C2N2S4Sc5Y3 in Cm, No. 8
functional: HSE06 hybrid DFT
DOS near E_F (about ±0.4 eV): 0.214 states/eV per atom
ΔH_mix relative to Y4CNS2 (P2/m) and Sc4CNS2 (P2/m): 36.27 meV atom⁻¹

zirconium(IV) selenide in R-3m, No. 166, sheet, number of layers: 3
functional: vdW-DF-cx
remark: doubtful
m_e*: 0.36 m₀

NbS6SnTi in Cm, No. 8, Bi_{Sn} center, 25% Bi doping
functional: r²SCAN+D3(BJ)
DOS near E_F (about ±0.4 eV): 0.303 states/eV per atom

B2 cobalt monoaluminide in Pm-3m, No. 221, Zn_{Al} center, substituted fraction x = 1/16
functional: r2SCAN meta-GGA
DOS near E_F (about ±0.4 eV): 0.380 states/eV per atom

In2Se5 in I4/m, No. 87, Va_{Se}^× center (4-fold site), 28 atoms per supercell
functional: r2SCAN meta-GGA
average outward displacement of the defect's nearest neighbors: -0.032 Å
largest atomic shift in the host crystal: 0.059 Å

CaGaIn3Ti2 in Fmm2, No. 42
functional: PET-OMat-S (machine-learned potential)
E_f: -0.28 eV atom⁻¹

BiO6PbScSr in R3, No. 146
functional: r2SCAN meta-GGA
m_e*: 0.63 m₀

3R-NbSe2 in R3m
functional: r²SCAN+D3(BJ)
a-axis lattice constant: 3.459 Å
unit cell dimension c: 19.14 Å
measured: a = 3.45 Å (3R)